In3HfO6 [R-3] / DFT (r2SCAN) / bulk modulus B0: 150 GPa
AgCu2TaTe4 [P-42m] / DFT (r2SCAN) / bulk modulus B0: 28 GPa
Ti2NbO5N [P2_1/c] / DFT (r2SCAN) / bulk modulus B0: 212 GPa
InPb3Bi [Cm] / r²SCAN+rVV10 / bulk modulus B0: 46 GPa
LiVS2 (lithium vanadium disulfide) [P31m] / r²SCAN+rVV10 / bulk modulus B0: 68 GPa
Ba4Sn3SbO12 [Im-3m] / DFT (PBEsol) / bulk modulus B0: 146 GPa
CsIr2As2 [I4/mmm] / DFT (r2SCAN) / bulk modulus B0: 60 GPa
Mg3InGaSn3Sb8 [P-4] / DFT (r2SCAN) / bulk modulus B0: 42 GPa
HfTaC2 [P4/mmm] / DFT (r2SCAN) / bulk modulus B0: 293 GPa
InGaAsTe [R3m] / DFT (r2SCAN) / bulk modulus B0: 58 GPa
Hf3V4O16 [P-1] / r²SCAN+U / bulk modulus B0: 149 GPa
Pb3In2S6 [C2/m] / DFT (r2SCAN) / bulk modulus B0: 51 GPa
fluorite CdF2 [Fm-3m] / DFT (r2SCAN) / bulk modulus B0: 113 GPa; vs expt.: bulk modulus 106 GPa
Y2InN [Cmcm] / DFT (r2SCAN) / bulk modulus B0: 92 GPa
K4ZnMnV4O14 [P-4] / r²SCAN+U / bulk modulus B0: 41 GPa
K6ZnGa4Ge17Si12 [F-43m] / DFT (r2SCAN) / bulk modulus B0: 64 GPa
chalcopyrite TlAgTe2 / r²SCAN+rVV10 / bulk modulus B0: 41 GPa
Na4NiO3 [Cc] / r²SCAN+U / bulk modulus B0: 52 GPa
LaGdCuTiO6 [P2_1/m] / r²SCAN+U / bulk modulus B0: 161 GPa
LiMgTa2HO4 [P-6c2] / DFT (r2SCAN) / bulk modulus B0: 146 GPa
LiSr(CN2)(OCN) [Cmcm] / DFT (r2SCAN) / bulk modulus B0: 43 GPa
ZnPtF6 [R-3] / DFT (r2SCAN) / bulk modulus B0: 42 GPa
Zn2NI [Pbca] / r²SCAN+rVV10 / bulk modulus B0: 66 GPa
NaSrAu2Sb2 [P-3m1] / DFT (r2SCAN) / bulk modulus B0: 38 GPa